Crystal  Space group  Method  Result
Na3TaSe4  I-42m, tetragonal  r²SCAN  maximum phonon frequency at Γ (simulation cell) 275.7 1/cm
NaGaTe2  I-42d, tetragonal  r²SCAN  maximum phonon frequency at Γ (simulation cell) 211.8 1/cm
InGaTe2I2  P1, triclinic  PET-OMat-S+D3(BJ) (machine-learned potential)  maximum phonon frequency at Γ (simulation cell) 229.6 1/cm; InTeI–GaTeI mixing energy (C2/m endmembers as reference) 8.822 meV atom⁻¹
rock-salt PbSe  Fm-3m  PET-MAD-S 1.6 (machine-learned potential)  maximum phonon frequency at Γ (simulation cell) 136.2 1/cm